Calculations on a neutral Al monovacancy in Zr2V3Al (No. 166) (pure-element reservoirs, 24-atom supercell) with DFT-r2SCAN yield a defect formation energy of 3.9 eV.

Calculations on nickel carbide (No. 167) with rev-vdW-DF2 yield a density of states within about 0.4 eV of the Fermi level of 0.618 states/eV per atom.

With HSE03, we obtain for ZrAuGa (No. 186) a calculated band gap of 0.0 eV.

Calculations on Al5P2AsSb2 (No. 160) with DFT-PBEsol yield a volume of 24 Å³/atom.

Calculations on substitutional S on the Cl site (site 1 of 2) in Rb2VF2Cl4 (No. 12) (1/16 substitution) with r2SCAN+D3(BJ)-ATM yield a net spin moment of the cell of 3 μB and a largest spin moment on one atom of 0.799 μB.

Calculations on substitutional Br on the O site in iridium oxide (No. 205) (12.5% Br doping) with BEEF-vdW yield a density of states within about 0.4 eV of the Fermi level of 0.648 states/eV per atom.

Calculations on an atomically thin sheet of Mo2SSe2Te (No. 8) (2L) with rVV10 yield a cleavage energy of 0.5 J/m2.

With DFT-r2SCAN, we obtain for the (101) facet of Sr5Mg4Zn (No. 123) (8.0 Å thick film) (remark: doubtful: it includes the strain energy of another functional's geometry) a surface energy of 0.6 J/m2.

Calculations on substitutional In on the Ga site (site 2 of 3) in Sr2AgGa4Ge3 (No. 21) (1/12 substitution) with DFT-r2SCAN yield a substitution energy of 0.3 eV.

With TM, we obtain for La2Zn2AsSbO2 (No. 99) (remark: doubtful: it includes the strain energy of another functional's geometry) an energy of formation of -1.9 eV/atom.

With r2SCAN+D3(BJ), we obtain for the (100) facet of Rb3O4F (No. 139) (4.0 Å thick film) a work function of 3.7 eV.

With vdW-DF-cx, we obtain for the (010) facet of FeCoPt2 (No. 8) (5.4 Å thick film) a net moment of 1.4 μB/atom.

Calculations on Ti4In (Immm) with PET-MAD-S 1.6 (machine-learned potential) yield a volume of 18 Å³/atom.

With PET-OMat-S (machine-learned potential), we obtain for Hf5Bi4 (I4/m) an energy of formation of -0.1 eV/atom.

Calculations on substitutional Nb on the Pd site (next to 9 Pd and 5 Ti) in Ti3Pd5 (No. 123) (1/20 substitution) with PET-OMAD-S (machine-learned potential) yield a substitution energy of 1.7 eV.

With DFT-HSE06, we obtain for the (11-20) facet of LaRuCo2 (No. 160) (6.2 Å thick film) (remark: doubtful: it includes the strain energy of another functional's geometry) a surface energy of 1.4 J/m2.

Calculations on the (100) facet of YPt2In (No. 11) (10.5 Å thick film) with DFT-PBEsol (remark: doubtful) yield a density of states within about 0.2 eV of the Fermi level of 0.500 states/eV per atom.

Calculations on the (110) surface of BaNiSb (P213) (9.7 Å film) with HSEsol yield a density of states within about 0.2 eV of the Fermi level of 0.367 states/eV per atom.

Calculations on the (100) surface of Cr4Fe (C2/m) (11.5 Å film) with MACE-MPA-0 (machine-learned potential) yield a surface energy of 3.2 J/m2.

With HSEsol, we obtain for β-zinc pyrovanadate a calculated widest gap near the Fermi level of 3.400 eV and a calculated gap between filled and empty levels of 3.400 eV.

Calculations on the (001) facet of Ru5PdGa6 (No. 71) (6.4 Å thick film) with r2SCAN+rVV10+SOC yield a work function of 4.9 eV.

Calculations on Au4AgCu2 (No. 55) with r2SCAN+D3(BJ)-ATM yield a density of states within about 0.4 eV of the Fermi level of 0.294 states/eV per atom.

With MACE-MPA-0 (machine-learned potential), we obtain for Zr3C2N (No. 164) a lowest optical phonon at the zone centre (negative if imaginary) of 127.9 cm⁻¹.

Calculations on Sc2SbAsO8 (No. 2) with DFT-PBEsol yield a mean electron mass of 0.48 m_e.